Simulation summary

Formula	Case	Method	Remark	Result
tetragonal α-cristobalite SiO₂(101) slab covered by 2.4 OSi(CH3)3 and 2.4 OH per nm²	etch step (*O)Si(CH3)3 + FNO(g) → (*O)SiF(CH3)2 + CH3(NO)(g) (FNO replacing CH3), 1.63 nm² cell	ωB97M-V//r2SCAN+rVV10 with a CCSD(T) cluster correction	r2SCAN+rVV10 missed its lab check on barriers; a lower path may exist	reaction barrier with respect to the adsorbed reactant 1.45 eV; ETS relative to the separated reactants 1.31 eV; overall barrier height with desorption, max(Ej − Ei) for state j after state i 1.45 eV
otherwise H-passivated Si(111) surface	reaction SiH3CH3(g) → SiH2CH3* + H* (dissociative adsorption) at two neighbouring top atoms (bare Si and bare Si), 1.15 nm² cell	RPBE//r2SCAN+rVV10	r2SCAN+rVV10 missed its lab check on barriers	activation energy with respect to the adsorbed reactant 0.12 eV; TS energy vs. separated reactants 0.19 eV; energy barrier of the reverse step 2.16 eV; overall energy barrier (largest rise from any state to a later one) 0.19 eV